Calculations on the TS1 structure on the aqueous-phase pathway for Si–Ge scission of Si(GeH3)3-GeH3 (a molecular model of SiGe) by the OH⁻ anion (3 further explicit waters, etchant at 1 mol/L, associative path; at this point: Si-O forms) with B3LYP-D4/C-PCM yield a Si–Ge_LG distance (LG: leaving group) of 2.468 Å, an imaginary frequency magnitude of 125 cm⁻¹, a Si···O distance for the bond being formed of 2.312 Å and an attack angle relative to the bond to the leaving group of 180 degrees.

With PBEsol (partly with r²SCAN force constants) + T-matrix and Boltzmann transport, we obtain for Re on Al's site in wurtzite AlN in P63mc (neutral, 1e20 defects/cm³, averaged over directions) (remark: the same calculation in r2SCAN missed its lab check) a lattice thermal conductivity κL at 300 K in the mass-only approximation for defect scattering of 112 W/(m·K) and a κ_lat at 300 K with the defect modeled as a pure force-constant perturbation of 181 W/(m·K).

With r2SCAN, we obtain for an In atom (neighbours O at 2.03, 2.19, 2.23, 2.33 and 2.42 Å; H at 1.88 Å; nearest metal Ga at 2.96 Å; 1.88 Å from the defect) at an O vacancy holding one H (charge -1; as H on metal; the missing O was bonded to 3 In and 1 Ga; nearest metals Ga at 1.6 Å, In at 2.2 Å, In at 2.4 Å, In at 2.5 Å and Ga at 3.4 Å) in non-crystalline In–Ga–Zn oxide with [In]:[Ga]:[Zn] = 2:1:2 (remark: such values missed their lab check, which had only other elements; a learned potential made the glass; the structure isn't a minimum in HSE06; it may ionize in a larger cell; metals trap two of the electrons, and in HSE06 such forms are almost never as stable as charge +1) a ¹¹⁵In C_Q of -177 MHz and a quadrupole asymmetry parameter η of 0.50.

With r2SCAN, we obtain for N on O's site next to interstitial H in alpha-Al2O3 in R-3c (charge 0, C1 symmetry, local vibrational mode: the 3rd highest of 3, a bend or wag of H across its bond to N) a harmonic vibrational wavenumber of 982 cm⁻¹ and a harmonic LVM frequency (defect nitrogen as ¹⁵N instead of ¹⁴N) of 973 cm⁻¹.